Computed values

| crystal | symmetry | functional | heat of formation [eV atom⁻¹] |
|---|---|---|---|
| orthorhombic BaS5SeSrZr2 | Pmc21, No. 26 | r²SCANh | -2.11 |
| triclinic FeO6W2 | P-1, No. 2 | r²SCAN+U | -1.94 |
| hexagonal Mn2NOs | P-6m2, No. 187 | OFR2 | -0.33 |
| rhombohedral Ag3Se3Y | R-3, No. 148 | r²SCAN+rVV10 | -0.83 |
| orthorhombic FeO2Tl | Pnma, No. 62 | r²SCAN+U | -1.33 |
| MgTi2Ta2O10 | P42/mnm | HSE06 | -3.04 |
| monoclinic Al2HgTe4 | Pc, No. 7 | r²SCAN+rVV10 | -0.45 |
| BeVO2 | P3m1 | r²SCAN+U | -2.36 |